[ωB97M-V/SMD//B3LYP-D4 with 12 explicit outer waters plus a DLPNO-CCSD(T) correction found without them] exchange equilibrium [HfCl3(OH)3]^2- + Cl^- + H^+ <=> [HfCl4(OH)2]^2- + H2O in aqueous medium (remark: not checked against measurements, and ωB97M-V/SMD's mean absolute error on binding constants is 1.8 log units): log K at 25 °C = 2.6
[PBE0-D3(BJ)/SMD//B3LYP-D4 with no outer waters and a literature proton hydration energy] exchange equilibrium [GeCl3(OH)3]^2- + Cl^- + H^+ <=> [GeCl4(OH)2]^2- + H2O in aqueous medium (remark: not checked against measurements, and ωB97M-V/SMD's mean absolute error on binding constants is 8.1 log units): log K at 25 °C = 8.7
[ωB97M-V/C-PCM//B3LYP-D4 with no outer waters] ligand exchange [Ti(OH)4(H2O)2] + C4H4O4 → [TiO(C4H2O4)(H2O)3] + 2 H2O in water, ligand, in any protonation state: maleate (remark: not checked against measurements, and ωB97M-V/SMD's mean absolute error on binding constants is 8.1 log units): log K at 25 °C = 5.0
[DLPNO-CCSD(T)/CBS//B3LYP-D4 plus ωB97M-V/SMD solvation with no outer waters] formation of [TeO(C2H4NO2)(OH)4]⁻ and H2O from [TeO(OH)5]⁻ and C2H5NO2 in aqueous media, ligand, in any protonation state: glycinate (remark: not checked against measurements, and ωB97M-V/SMD's mean absolute error on binding constants is 8.1 log units): log K at 25 °C = -2.6
[PBE0-D3(BJ)/SMD//B3LYP-D4 with no outer waters] the aqueous equilibrium [WO2(OH)2(H2O)2] + C2H2O4 ⇌ [WO(C2O4)(OH)2(H2O)] + 2 H2O, ligand, in any protonation state: oxalate (remark: not checked against measurements, and ωB97M-V/SMD's mean absolute error on binding constants is 8.1 log units): log K at 25 °C = 5.2
[ωB97M-V/SMD//B3LYP-D4 with no outer waters] conversion of [Ge(HO2)2(OH)4]²⁻ and H2O2 to [Ge(HO2)3(OH)3]²⁻ and H2O in the aqueous phase, ligand, in any protonation state: peroxide (remark: not checked against measurements, and ωB97M-V/SMD's mean absolute error on binding constants is 8.1 log units): log K at 25 °C = 1.1, ΔrG° at 25 °C = -6.2 kJ mol⁻¹
[PBE0-D3(BJ)/SMD//B3LYP-D4 with 12 explicit outer waters] conversion of [Sn(HO2)(OH)5]²⁻ and H2O2 to [Sn(HO2)2(OH)4]²⁻ and H2O in the aqueous phase, ligand, in any protonation state: peroxide (remark: not checked against measurements, and ωB97M-V/SMD's mean absolute error on binding constants is 1.8 log units): log K at 25 °C = 0.2
[LC-ωPBE-D3(BJ)/SMD//B3LYP-D4 with no outer waters and a literature proton hydration energy] aqueous-phase conversion of [Ti(OH)4(H2O)2] to [TiBr(OH)3(H2O)2] with uptake of Br⁻ and H⁺ and release of H2O (remark: not checked against measurements, and ωB97M-V/SMD's mean absolute error on binding constants is 8.1 log units): log K at 25 °C = 9.3
[DLPNO-CCSD(T)/CBS//B3LYP-D4 plus ωB97M-V/SMD solvation with no outer waters] the aqueous equilibrium [TeO(OH)5]⁻ + C3H4O4 ⇌ [Te(C3H2O4)(OH)5]⁻ + H2O, ligand, in any protonation state: malonate (remark: not checked against measurements, and ωB97M-V/SMD's mean absolute error on binding constants is 8.1 log units): log K at 25 °C = 1.5
[ωB97M-V/SMD//B3LYP-D4 with 12 explicit outer waters plus a DLPNO-CCSD(T) correction found without them] conversion of [SnF3(OH)3]²⁻ and HF to [SnF4(OH)2]²⁻ and H2O in the aqueous phase (remark: not checked against measurements, and ωB97M-V/SMD's mean absolute error on binding constants is 1.8 log units): log K at 25 °C = 5.5
[r²SCAN-D4/SMD//B3LYP-D4 with 12 explicit outer waters] reaction of [MoO2(C3H3O4)(OH)(H2O)] with C3H4O4 in water to give [MoO2(C3H3O4)2(H2O)] and H2O, ligand, in any protonation state: malonate (remark: not checked against measurements, and ωB97M-V/SMD's mean absolute error on binding constants is 1.8 log units; a species often fell apart among outer waters): log K at 25 °C = -1.3
[LC-ωPBE-D3(BJ)/SMD//B3LYP-D4 with no outer waters and a literature proton hydration energy] aqueous equilibrium [MoO(OH)4]⁻ + Cl⁻ + H⁺ ⇌ [MoOCl(OH)3(H2O)]⁻ (remark: not checked against measurements, and ωB97M-V/SMD's mean absolute error on binding constants is 8.1 log units): log K at 25 °C = 9.3
[DLPNO-CCSD(T)/CBS//B3LYP-D4 plus ωB97M-V/SMD solvation with no outer waters] the aqueous equilibrium [Ge(OH)6]²⁻ + C2H5NO2 ⇌ [Ge(C2H4NO2)(OH)5]²⁻ + H2O, ligand, in any protonation state: glycinate (remark: not checked against measurements, and ωB97M-V/SMD's mean absolute error on binding constants is 8.1 log units): log K at 25 °C = 5.8
[ωB97M-V/SMD//B3LYP-D4 with no outer waters] conversion of [WO2F2(OH)2]²⁻ and HF to [WO2F3(OH)]²⁻ and H2O in the aqueous phase (remark: not checked against measurements, and ωB97M-V/SMD's mean absolute error on binding constants is 8.1 log units): log K at 25 °C = 9.0, ΔrG° at 25 °C = -51.6 kJ mol⁻¹
[ωB97M-V/C-PCM//B3LYP-D4 with no outer waters and a literature proton hydration energy] aqueous-phase conversion of [WOCl(OH)2(H2O)2] to [WOCl2(OH)(H2O)2] with uptake of Cl⁻ and H⁺ and release of H2O (remark: not checked against measurements, and ωB97M-V/SMD's mean absolute error on binding constants is 8.1 log units): log K at 25 °C = 1.0
[ωB97M-V/SMD//B3LYP-D4 with no outer waters] reaction of aqueous BF(OH)2 with HF to form BF2(OH)(H2O) (remark: not checked against measurements, and ωB97M-V/SMD's mean absolute error on binding constants is 8.1 log units): log K at 25 °C = 2.2, ΔrG° at 25 °C = -12.6 kJ mol⁻¹